Computed values

When GaO6TiV2 in #146 is calculated with r²SCAN+U, the elastic constant (C15) is -16.7 GPa.
When Bi6NbO12 in #148 is calculated with r²SCAN, the elastic constant (C15) is -5.3 GPa.
When NbPtTi2 in #40 is calculated with r²SCAN, the elastic constant (C44) is 113 GPa, the elastic constant (C55) is 78.0 GPa and the elastic constant (C66) is 79.8 GPa.
We ran r²SCAN on B4ErOs in #55 and found that its elastic constant (C44) is 174 GPa, its elastic constant (C55) is 187 GPa and its elastic constant (C66) is 235 GPa.